Calculated properties

The (001) surface of AuAl [P4/nmm] (5.3 Å film) was studied in r2SCAN+D4, where its specific surface energy equals 1.06 J m-2.

Within HSEsol, a neutral Ni vacancy in Zr4NiGa [I422] (24-atom cell) is found to have a density of states within about 0.4 eV of the Fermi energy of 0.837 states/eV per atom.

Within r²SCAN, an ordered Cd0.8Hg0.2Se(11-20) slab [No. 160] (t_film = 6.5 Å) is found to have an ionisation energy of 5.78 eV.

Within SevenNet-0 (machine-learned potential), the C(Al)^{0} defect in Zr4AlC3 [No. 194] (supercell size: 48 atoms, reference: pure elements) is found to have a defect formation energy of 2.60 eV.